## isolated slab with 8 metal-atom layers built from bulk antipolar Pbca ZrO2 in the (011) orientation, Miller indices referred to a 10.1 × 5.3 × 5.1 Å cell, 6 H2O adsorbed per 74 Å² surface cell on each side
r2SCAN on r2SCAN+rVV10 geometries results
remark: not checked against measurements
energy above the monoclinic bulk (space group P21/c), with H2O referenced to the free molecule at 0 K: -6.2 meV per cation
bulk energy of the parent phase with respect to monoclinic P21/c bulk: 39.8 meV per cation

## substrate-free Hf0.5Zr0.5O2 film 6 cation layers thick, cut parallel to the (100) plane of the monoclinic P21/c crystal, Hf and Zr on alternating planes, each surface covered with 1 H2O per 27 Å² cell
r2SCAN+rVV10 results
remark: not checked against measurements
energy above the monoclinic bulk (space group P21/c), with H2O referenced to the free molecule at 0 K: 259.6 meV per cation

## substrate-free HfO2 film 8 cation layers thick, cut parallel to the (101) plane of the non-polar Pbcn crystal, Miller indices referred to a 4.9 × 5.7 × 5.2 Å cell, 3 H2O adsorbed per 41 Å² surface cell on each side
one-shot HSE06 on r2SCAN+rVV10 orbitals and geometries results
remark: not checked against measurements
energy above the monoclinic bulk (space group P21/c), with H2O referenced to the free molecule at 0 K: 51.6 meV per cation
bulk energy of the parent phase with respect to monoclinic P21/c bulk: 65.4 meV per cation